First-principles data

At the PBE+D3(BJ) level, a 2D slab of InGaSe2 (space group P6_3mc) (2 layers) shows a mean distance to the closest neighbouring atom of 2.573 Å, a vertical distance between the top and bottom atoms of 13.34 Å and an average spacing between adjacent layers of 8.212 Å.